First-principles data

When ordered AlP₀.₈As₀.₂ in I4̄m2, No. 119 is calculated with GFN1-xTB (tight binding), the elastic stiffness c44 is 46.95 GPa, the Hill-averaged Poisson ratio is 0.278, the empirical-model Hv is 5.448 GPa, the speed of sound (longitudinal, polycrystalline) is 6.742 km/s, the transverse sound velocity v_t of the polycrystalline aggregate is 3.739 km/s and the θ_D from the mean sound velocity is 446.1 K.
When LaCuNiGe2 in I-4m2 is calculated with PET-OMat-S (machine-learned potential), the elastic stiffness c44 is 51.93 GPa, the Hill-averaged Poisson ratio is 0.289, the speed of sound (longitudinal, polycrystalline) is 4.647 km/s, the transverse sound velocity v_t of the polycrystalline aggregate is 2.532 km/s and the θ_D from the mean sound velocity is 321.5 K.
When Y₂Ga₂AlN₅ in R3m, No. 160 is calculated with PET-OMat-S (machine-learned potential), the elastic stiffness c44 is 20.26 GPa, the Hill-averaged Poisson ratio is 0.344, the speed of sound (longitudinal, polycrystalline) is 6.197 km/s, the transverse sound velocity v_t of the polycrystalline aggregate is 3.018 km/s and the θ_D from the mean sound velocity is 417.4 K.
We ran PET-OMat-S (machine-learned potential) on PtAl₄Ge in P4/mmm, No. 123 and found that its elastic stiffness c44 is 42.04 GPa, its Hill-averaged Poisson ratio is 0.360, its speed of sound (longitudinal, polycrystalline) is 4.621 km/s, its transverse sound velocity v_t of the polycrystalline aggregate is 2.162 km/s and its θ_D from the mean sound velocity is 275.3 K.
We ran PET-OMat-S (machine-learned potential) on ZrWIr₆ in P6̄m2, No. 187 and found that its elastic stiffness c44 is 145.4 GPa, its Hill-averaged Poisson ratio is 0.261, its speed of sound (longitudinal, polycrystalline) is 5.192 km/s, its transverse sound velocity v_t of the polycrystalline aggregate is 2.953 km/s and its θ_D from the mean sound velocity is 394.4 K.
When Fe₃Ag₃O₄ in R3̄m, No. 166 is calculated with DFT-PBEsol (remark: not the ground state), the elastic stiffness c44 is -2.12 GPa and the highest spin moment of any atom is 2.958 μB.
We ran PET-OMAD-S (machine-learned potential) on Mo₄InC₂As in P6̄m2, No. 187 and found that its elastic stiffness c44 is 96.58 GPa, its Hill-averaged Poisson ratio is 0.320, its speed of sound (longitudinal, polycrystalline) is 5.612 km/s, its transverse sound velocity v_t of the polycrystalline aggregate is 2.888 km/s and its θ_D from the mean sound velocity is 401.4 K.
We ran PET-OMat-S (machine-learned potential) on HfRhCuSi2 in I-4m2 and found that its elastic stiffness c44 is 75.16 GPa, its Hill-averaged Poisson ratio is 0.339, its speed of sound (longitudinal, polycrystalline) is 5.271 km/s, its transverse sound velocity v_t of the polycrystalline aggregate is 2.600 km/s and its θ_D from the mean sound velocity is 354.6 K.
We ran PET-OMAD-S (machine-learned potential) on BeCu2SiTe4 in I-42m and found that its elastic stiffness c44 is 40.88 GPa, its Hill-averaged Poisson ratio is 0.289, its speed of sound (longitudinal, polycrystalline) is 4.160 km/s, its transverse sound velocity v_t of the polycrystalline aggregate is 2.266 km/s and its θ_D from the mean sound velocity is 258.5 K.
When BaBi in P-6m2 is calculated with PET-OMAD-S (machine-learned potential), the elastic stiffness c44 is 17.04 GPa, the Hill-averaged Poisson ratio is 0.272, the speed of sound (longitudinal, polycrystalline) is 2.604 km/s, the transverse sound velocity v_t of the polycrystalline aggregate is 1.458 km/s and the θ_D from the mean sound velocity is 137.1 K.
We ran N12 on IrRuCuAl in F-43m and found that its elastic stiffness c44 is 144.8 GPa, its Hill-averaged Poisson ratio is 0.316, its speed of sound (longitudinal, polycrystalline) is 5.377 km/s, its transverse sound velocity v_t of the polycrystalline aggregate is 2.788 km/s and its θ_D from the mean sound velocity is 395.0 K.
When ordered Hf₁.₅Ti₀.₅Pd in P4mm, No. 99 is calculated with MACE-MPA-0 (machine-learned potential), the elastic stiffness c44 is 69.91 GPa, the Hill-averaged Poisson ratio is 0.339, the speed of sound (longitudinal, polycrystalline) is 4.211 km/s, the transverse sound velocity v_t of the polycrystalline aggregate is 2.080 km/s and the θ_D from the mean sound velocity is 262.0 K.
When NbRhAg₂ in P4/mmm, No. 123 (at the lattice parameters of NbRhCo₂) is calculated with DFT (LDA), the elastic stiffness c44 is 265.5 GPa.
When Zn₂PdNi in P4/mmm, No. 123 is calculated with DFT-PBEsol, the elastic stiffness c44 is 102.9 GPa, the Hill-averaged Poisson ratio is 0.317, the speed of sound (longitudinal, polycrystalline) is 5.200 km/s, the transverse sound velocity v_t of the polycrystalline aggregate is 2.692 km/s and the θ_D from the mean sound velocity is 384.9 K.
When ScSbSe in I4/mmm, No. 139 is calculated with DFT-r2SCAN, the elastic stiffness c44 is 24.11 GPa, the Hill-averaged Poisson ratio is 0.301, the speed of sound (longitudinal, polycrystalline) is 4.536 km/s, the transverse sound velocity v_t of the polycrystalline aggregate is 2.419 km/s and the θ_D from the mean sound velocity is 282.3 K.
When ZrMoN2 in P-6 is calculated with PET-OMAD-S (machine-learned potential), the elastic stiffness c44 is 149.3 GPa, the Hill-averaged Poisson ratio is 0.287, the speed of sound (longitudinal, polycrystalline) is 7.562 km/s, the transverse sound velocity v_t of the polycrystalline aggregate is 4.135 km/s and the θ_D from the mean sound velocity is 607.6 K.